DFT results

Crystal, Symmetry, Functional, Result
triclinic calcium chromium nitride Ca3Cr3N5, P-1, r2SCAN meta-GGA, single-crystal elastic constant C11 185 GPa; single-crystal elastic constant C12 102 GPa; single-crystal elastic constant C13 55.2 GPa; single-crystal elastic constant C22 166 GPa; single-crystal elastic constant C23 110 GPa; single-crystal elastic constant C33 166 GPa
tetragonal francium lithium manganese selenide FrLiMnSe2, I-4m2, r2SCAN meta-GGA, Néel point 151 K; mean-field transition temperature TMF 360 K; asymptotic Curie temperature -346 K; energy span of the magnon dispersion 40 meV; max. magnon speed 18 km/s
hexagonal Ti6BP2, P-62m, r2SCAN meta-GGA, shear modulus G 119 GPa; Young's modulus E 290 GPa; Poisson's ratio ν 0.22; volumetric mass density 4.76 g/cm³; incompressibility K 169 GPa; universal anisotropy index (5G_V/GR + KV/KR − 6) 0.06
monoclinic silver protactinium chloride AgPaCl6, C2/m, r2SCAN+rVV10, average Bader charge of Ag 0.66 e; average Bader charge of Pa 2.66 e; average Bader charge of Cl -0.55 e
monoclinic calcium copper chloride CaCuCl3, C2/c, r2SCAN+rVV10, NN Cu–Cl separation 2.25 angstrom; NN Ca–Cl separation 2.71 angstrom
Sr2BiNbO6, Pn-3, r2SCAN + spin-orbit coupling, r²SCAN energy gap with spin-orbit interaction 1.98 eV
orthorhombic scandium titanium nickel hydride ScTiNi2H6, Amm2, r2SCAN meta-GGA, Ti NQCC (absolute value) 8.35 MHz; highest pure quadrupole resonance frequency of titanium 1.74 MHz
La2SnS5, Pbam, r2SCAN meta-GGA, number of 3p electrons per sulfur atom in filled states 4.6; centroid of the occupied S 3p PDOS (E_VBM = 0) -2.66 eV